First-principles data

r2SCAN ΔSCF on r2SCAN+rVV10 geometries run on fully oxygen-covered TiN(111), with the O adatoms extending the N sublattice and a third of them carrying H, C atom (in C7H18NSi, which has no bond to the surface; bonded to 3 H and Si; C-Si 1.87 Å) of reacted trimethyl(pyrrolidino)silane (turned into C7H18NSi (with H from the slab, with no bond to the surface)), adsorbed at an areal density of 1.08/nm² (remark: not checked against measurements; an idealized termination; other products may be lower) finished: initial-state part of the C 1s shift (relative to C bonded to 3 H and Si in gaseous SiMe3(NC4H8), after adding the adsorbate-free surface's work function) = 1.80 eV